Simulation summary

reaction Hacac* → acac* + H* on Al-terminated Ni2Al3(10-11), Hacac: acetylacetone (enol), acac: acetylacetonate / optB88-vdW//rev-vdW-DF2 (remark: the same calculation in rev-vdW-DF2 missed its lab check) / transition-state energy relative to the adsorbed reactant: 1.14 eV / apparent activation barrier, referenced to the gas-phase reactant: -1.83 eV
surface reaction Ir(acac)(CO)2* -> Ir(acac)(CO)* + CO* on the (111) surface of Ir precovered with 5.0 C2H5 per nm², 1.61 nm² cell, acac: acetylacetonate / optB88-vdW//rev-vdW-DF2 (remark: the same calculation in rev-vdW-DF2 missed its lab check on clean surfaces' barriers) / transition-state energy relative to the adsorbed reactant: 0.20 eV / apparent activation barrier, referenced to the gas-phase reactant: -1.21 eV / transition-state destabilization relative to the clean surface, both energies referenced to the gas (positive = less stable): 1.34 eV
the reaction SiHI* → SiI* + H* on Mo/Si-terminated tetragonal MoSi2(110) / r2SCAN+rVV10//rev-vdW-DF2 (remark: the same calculation in rev-vdW-DF2 missed its lab check; only an estimate, as no saddle converged; further bonds break past the saddle) / transition-state energy relative to the adsorbed reactant: 0.04 eV
CC(O)CHC(O)O(ads) → OC(O)CHCO(ads) + C(ads) on Rh(100) / RPBE//rev-vdW-DF2 / transition-state energy relative to the adsorbed reactant: 1.01 eV
the reaction AlCl3F* → AlCl3* + F* on Al/Ru-terminated RuAl(110) / optB88-vdW//rev-vdW-DF2 (remark: the same calculation in rev-vdW-DF2 missed its lab check; DFT didn't follow the whole path) / transition-state energy relative to the adsorbed reactant: 0.80 eV
dissociation of adsorbed H2O into adsorbed OH and H on Cl-precovered Mo(110) (5.3 Cl atoms per nm²), 1.12 nm² surface supercell / r2SCAN+rVV10//rev-vdW-DF2 (remark: the same calculation in rev-vdW-DF2 missed its lab check on clean surfaces' barriers) / transition-state energy relative to the adsorbed reactant: 0.79 eV / reverse reaction barrier with respect to separately adsorbed products: 1.96 eV / transition-state destabilization relative to the clean surface, both energies referenced to the gas (positive = less stable): 0.49 eV
the reaction Si2Cl6* → 2 SiCl3* on Si-terminated TaSi2(10-12) precovered with 11.8 Si per nm², 1.53 nm² cell / r2SCAN+rVV10//rev-vdW-DF2 (remark: the same calculation in rev-vdW-DF2 missed its lab check on clean surfaces' barriers) / transition-state energy relative to the adsorbed reactant: 1.72 eV / apparent activation barrier, referenced to the gas-phase reactant: 1.05 eV / transition-state destabilization relative to the clean surface, both energies referenced to the gas (positive = less stable): 0.68 eV
*SiIOH → *SiOH + *I on Mo5Si3(110) (Si-terminated) / RPBE//rev-vdW-DF2 / transition-state energy relative to the adsorbed reactant: 0.38 eV
dissociation of adsorbed N2H4 into adsorbed NH2NH and H on F-precovered Ru(0001) (11.8 F atoms per nm²), 1.02 nm² surface supercell / RPBE//rev-vdW-DF2 (remark: the barrier may be too high, as the path starts above the reactants' lowest state) / transition-state energy relative to the adsorbed reactant: 2.36 eV / reverse reaction barrier with respect to separately adsorbed products: 1.19 eV / transition-state destabilization relative to the clean surface, both energies referenced to the gas (positive = less stable): 0.43 eV
CH3N(CH3)CH2CH* dissociation to CH3N(CH3)CHCH* + H* on the CoSi2(110) surface exposing both Co and Si / optB88-vdW//rev-vdW-DF2 (remark: the same calculation in rev-vdW-DF2 missed its lab check) / transition-state energy relative to the adsorbed reactant: 0.88 eV
reaction Ni(EtCp)* → Ni* + (EtCp)* on Al-terminated NiAl(100) / rev-vdW-DF2 (remark: this method missed its lab check) / transition-state energy relative to the adsorbed reactant: 1.34 eV
CO2* ⟶ CO* + O* on the Si-terminated ZrSi2(021) surface (c < a < b) / r2SCAN+rVV10//rev-vdW-DF2 (remark: the same calculation in rev-vdW-DF2 missed its lab check) / transition-state energy relative to the adsorbed reactant: 0.34 eV / apparent activation barrier, referenced to the gas-phase reactant: -0.46 eV